## CdAl₂S₃Se [P1], bromine substitutional on selenium, 1-in-5 replacement
r²SCAN results
substitution energy: 1.8 eV

## (100)-oriented KMoPO₅Cl surface [P4/nmm], d_slab = 6.4 Å
rMS-RPBEl results
theoretical band gap: 1.5 eV

## GdCuOSe [P4/nmm], (100) surface, 7.8 Å film
HISS results
remark: doubtful: it includes the strain energy of another functional's geometry
surface formation energy: 1.0 J m-2

## (110)-oriented MgTiIrGa surface [F-43m], d_slab = 10.9 Å
r²SCAN results
E_vac − E_F: 4.0 eV